Simulation summary

Au$_3$Ag$_3$Sn$_2$ (P$\bar{6}$m2, No. 187) by RPBE (remark: doubtful) → density of states within about 0.4 eV of the Fermi energy 0.264 states/eV per atom
LuAlO3 (R3c) by DFT (PBEsol) (remark: doubtful: the cell isn't fully relaxed) → conduction-band effective mass 0.38 m0
SnPb$_5$C$_2$Ge$_4$ (C2, No. 5) by DFT (PBEsol) → cell volume per atom 26.3 Å3/atom
CuSn$_4$ (Ccce, No. 68) by DFT-LDA (remark: doubtful: it includes the strain energy of another functional's geometry) → formation energy from the elements -0.02 eV/atom
CsCaBr$_3$ (P6$_3$/mmc, No. 194), neutral Ca vacancy defect ($\mathrm{v_{Ca}}$), cell size N$_{atoms}$ = 30 by HSE06 hybrid DFT → cell spin magnetic moment 2 μ_B
LiSrB$_3$S$_6$ (Cc, No. 9) by PBE+D3 → formation energy from the elements -1.01 eV/atom
willemite-II Si$_3$N$_4$, neutral N vacancy defect ($\mathrm{v_{N}}$), cell size N$_{atoms}$ = 28 by MS2 → cell spin magnetic moment 1 μ_B, largest on-site spin moment 0.099 μ_B
MgO (P4$_2$/mnm, No. 136) by DFT (PBEsol) → lattice parameter along the a axis 5.506 angstrom, cell length c 3.275 angstrom
FeCo$_7$ (P$\bar{6}$m2, No. 187) by MEAM (force field) → K$_0$ 205 GPa
SnSiC$_2$ (P6$_3$mc, No. 186) by DFT (PBEsol) → lattice parameter along the a axis 3.320 angstrom, cell length c 10.93 angstrom
Al$_2$GaP$_2$As(11$\bar{2}$0) surface (P3m1, No. 156), thickness t = 7.9 Å by HSE06+D3(BJ) → electron affinity χ 3.98 eV
BaNi$_2$P$_2$(101) surface (I4/mmm, No. 139), thickness t = 7.5 Å by WC → workfunction 3.80 eV